Computed values

## NbCaSi2O7 in C2, neutral F(i) center, 33-atom simulation cell, with respect to the elemental phases
r2SCAN+D3(BJ)-ATM results
remark: doubtful: it includes the strain energy of another functional's geometry
defect formation energy: -3.87 eV

## Ga3AlBAs5 in Cm, (010) surface, 5.8 Å film
DFT (PBEsol) results
work function: 5.07 eV

## SnNi2BaSb in P4/nmm, Mg(Sn) center, dopant: Mg, 25%
DFT (PBEsol) results
density of states within about 0.4 eV of the Fermi level: 0.754 states/eV per atom

## nevskite (BiSe), Cd(Bi) center (site 2 of 3), 1 of 18 replaced
r2SCAN+D4 results
remark: doubtful
substitution energy: -0.44 eV

## AuTi4C2As in P-6m2, (11-20) face, t_film = 6.2 Å
r2SCAN+SOC results
work function: 3.82 eV

## GaCr4 in I4/m, vanadium-on-chromium substitution, dopant: V, 12.5%
DFT (PBEsol) results
remark: doubtful: the average over energy may be far from the value at the Fermi level itself, and can even change the other way
density of states within about 0.4 eV of the Fermi level: 0.753 states/eV per atom

## Sr3Li4Ge2N6 in C2/m, neutral V(N) center (4-fold site), supercell of 45 atoms
DFT-LDA results
net spin moment of the cell: 0.964 μB

## Al8Co2Fe in Immm
EAM (force field) results
remark: not the ground state; doubtful: it relaxed to a cell whose proportions differ from the given one's by over 8%
volume: 15.7 Å³/atom

## MoScO2 in R-3m, (11-20) face, t_film = 4.5 Å
DFT (PBEsol) results
remark: doubtful: a missing or small moment may come from starting with too little spin, or none
density of states within about 0.2 eV of the Fermi level: 0.595 states/eV per atom

## InAg2BSe4 in I-4, Ti(In) center, 1 of 4 replaced
DFT (r2SCAN) results
computed widest gap near the Fermi level: 0.545 eV
computed gap between filled and empty levels: 0.545 eV

## MnB4 in Pnnm, (010) face, t_film = 13.3 Å
DFT (r2SCAN) results
remark: doubtful
work function: 5.74 eV

## ordered In0.375Ga0.625As in Pm, neutral V(Ga) center (site 5 of 5), 32-atom simulation cell, with respect to the elemental phases
DFT-LDA results
remark: doubtful: it includes the strain energy of another functional's geometry
defect formation energy: 3.19 eV

## Cu2Al2SeTe3 in Cm
DFT (r2SCAN) results
hole mass (harmonic mean over directions): 0.513 m_e

## scheelite-type BiLiF4, (001) face, t_film = 11.2 Å
optPBE-vdW results
electron affinity: 3.43 eV

## La6As2P3S in C2/m, neutral As(P) center (site 2 of 2), supercell of 36 atoms
DFT (r2SCAN) results
mean outward shift of the defect site's first shell of neighbours: 0.031 Å
largest shift of a host atom: 0.037 Å

## PdScMg2 in F-43m, (110) face, t_film = 7.1 Å
v2-sregTM results
work function: 3.82 eV

## NiRu3W4 in Fmmm
DFT (r2SCAN) results
computed band gap: 0.00 eV

## hcp Ni in P63/mmc, (10-11) surface, 3.7 Å film
CHGNet 0.3.0 (machine-learned potential) results
surface energy: 2.00 J/m2
measured: Ni (Fm-3m): mean surface energy 2.28 J/m²

## SrSiAs2O8 in C2/m, (100) face, t_film = 3.9 Å
hybrid DFT (HSE06) results
computed smallest direct gap: 1.107 eV

## Ni3Pd3Fe2 in Pmmm, neutral O(i) center, supercell of 32 atoms
DFT (r2SCAN) results
density of states within about 0.4 eV of the Fermi level: 0.664 states/eV per atom
spin polarisation near the Fermi level: -62.56 %
net spin moment of the cell: 40.19 μB
largest spin moment on one atom: 3.411 μB

## CaRbCl3 in P4/mbm
r2SCAN+D4 results
computed smallest direct gap: 6.033 eV

## AlB2P3 in Pmm2, Ga(Al) center, 1 of 8 replaced
DFT (r2SCAN) results
substitution energy: 0.19 eV

## Au2Pt7 in P-31m, (0001) face, t_film = 13.7 Å
vdW-DF-C09 results
density of states within about 0.2 eV of the Fermi level: 1.500 states/eV per atom

## Ni4TiSi3 in Cmm2
DFT (r2SCAN) results
lattice constant a: 5.192 Å
lattice constant b: 7.270 Å
lattice constant c: 4.954 Å
density: 6.516 g/cm³
mean distance to the nearest neighbour: 2.371 Å
mean distance from Ni to its 12 nearest neighbours: 2.543 Å

## ZnFe2Ba3O9 in P-3m1
DFT (r2SCAN) results
volume: 12.4 Å³/atom

## CrMgO3 in R-3
DFT (r2SCAN) results
volume: 9.8 Å³/atom

## AlCr5V6 in Immm, Fe(V) center (next to 2 Al, 6 Cr and 6 V), dopant: Fe, 8.33%
DFT (PBEsol) results
density of states within about 0.4 eV of the Fermi level: 0.832 states/eV per atom

## Co3Ti2Ge in P63/mmc
DFT (PBEsol) results
elastic constant C33: 381.1 GPa
elastic constant C44: 39.17 GPa
Poisson's ratio (Hill average): 0.335
longitudinal speed of sound in a polycrystal: 6.404 km/s
transverse speed of sound in a polycrystal: 3.190 km/s
elastic Debye temperature: 461.6 K

## In2AsSb in Pm
B1WC results
computed gap between filled and empty levels: 0.046 eV

## SrGaSb in Pnma, (010) surface, 9.7 Å film
DFT (r2SCAN) results
ionization energy: 3.63 eV

## In8RhLa2 in P4/mmm, Ag(In) center (site 2 of 3), dopant: Ag, 6.25%
DFT (PBEsol) results
remark: doubtful: the average over energy may be far from the value at the Fermi level itself, and can even change the other way
density of states within about 0.4 eV of the Fermi level: 0.435 states/eV per atom

## LaY3Te4O4 in C2
SCAN+rVV10 results
remark: doubtful: it includes the strain energy of another functional's geometry
energy of formation: -2.57 eV/atom